CF4 (C2/c)
functional: r²SCAN+rVV10
formation energy from the elements: -2.04 eV atom⁻¹

CsF5S (P2_1/m)
functional: DFT (r2SCAN)
formation energy from the elements: -2.14 eV atom⁻¹

F6NiRe (P-1)
functional: r²SCAN+U+rVV10
formation energy from the elements: -2.11 eV atom⁻¹

BCoRu2Zr (P4/mmm)
functional: DFT (r2SCAN)
formation energy from the elements: -0.46 eV atom⁻¹